InGaP2 (P3m1) was studied in DFT-PBE, where its formation energy per atom equals -0.30 eV/atom.

Within DFT-PBE, AlCrHf (Pm, no. 6) is found to have a formation energy per atom of -0.25 eV/atom.

Within PW91, Zr₂HfLi (Pmm2, no. 25) (remark: doubtful: it includes the strain energy of another functional's geometry) is found to have a formation energy per atom of 0.23 eV/atom.

Within r2SCAN+D3(BJ), NbW3S4Se4 (Pm) is found to have a formation energy per atom of -0.87 eV/atom.

Within r2SCAN+rVV10, Mg₂PbSeTe₂ (Cm, no. 8) (remark: doubtful: it includes the strain energy of another functional's geometry) is found to have a formation energy per atom of -0.85 eV/atom.

Zr₃CN₂ (P-3m1, no. 164) was studied in PW91 (remark: doubtful: it includes the strain energy of another functional's geometry), where its formation energy per atom equals -1.70 eV/atom.

Fe5Co2Pt3 (P4/mmm) was studied in MACE-MPA-0 (machine-learned potential), where its formation energy per atom equals -0.12 eV/atom.

GaBAsBi (R3m, no. 160) was studied in PET-OMat-S (machine-learned potential) (remark: doubtful: it includes the strain energy of another functional's geometry), where its formation energy per atom equals 0.24 eV/atom.

Within DFT-PBE, Li4AgInPb2 (R-3m) (remark: doubtful: it includes the strain energy of another functional's geometry) is found to have a formation energy per atom of -0.26 eV/atom.

ordered Hg₀.₇₅Zn₀.₂₅Se (P3m1, no. 156) was studied in PET-OMAD-S (machine-learned potential), where its formation energy per atom equals -0.30 eV/atom.

Within DFT (LDA), NbTiHfN₃ (P-3m1, no. 164) (remark: doubtful: it includes the strain energy of another functional's geometry) is found to have a formation energy per atom of -1.94 eV/atom.

Within MACE-MPA-0 (machine-learned potential), Ni₂FeSe₄ (Fd-3m, no. 227) is found to have a formation energy per atom of -0.27 eV/atom.

Within r2SCAN+rVV10, NbTaS₅ (Pm, no. 6) (remark: doubtful: it includes the strain energy of another functional's geometry) is found to have a formation energy per atom of -0.78 eV/atom.

TaScLa₂ (Pmm2, no. 25) was studied in DFT (LDA), where its formation energy per atom equals 0.40 eV/atom.

Within DFT-PBE, HfZrN (Pmn21) (remark: doubtful: it includes the strain energy of another functional's geometry) is found to have a formation energy per atom of -1.24 eV/atom.

K2TeCl6 (P21/c) was studied in DFT-PBE (remark: doubtful: it includes the strain energy of another functional's geometry), where its formation energy per atom equals -1.31 eV/atom.

Within DFT-PBEsol, ReTaS₂Se₂ (P-6m2, no. 187) (remark: doubtful: it includes the strain energy of another functional's geometry) is found to have a formation energy per atom of -0.59 eV/atom.

Within PBE+U, Zn₃Eu₂Sr₂Si₅ (P-6m2, no. 187) is found to have a formation energy per atom of -0.42 eV/atom.

Within DFT-PBEsol, CoNi3Ge2Si2 (Pm) is found to have a formation energy per atom of -0.49 eV/atom.

Zn₅CaO₆ (P31m, no. 157) was studied in PBE+D4 (remark: doubtful: it includes the strain energy of another functional's geometry), where its formation energy per atom equals -1.72 eV/atom.

Cu₄Hf₃As₂ (P-62m, no. 189) was studied in DFT-r2SCAN, where its formation energy per atom equals -0.52 eV/atom.

L10 NiFe (P4/mmm) was studied in SevenNet-0 (machine-learned potential), where its formation energy per atom equals -0.06 eV/atom.

Within DFT-r2SCAN, GeCPb₆ (Cm, no. 8) is found to have a formation energy per atom of 0.38 eV/atom.

Mo2MnB2 (P4/mbm) was studied in DFT-PBEsol (remark: not the ground state), where its formation energy per atom equals -0.51 eV/atom.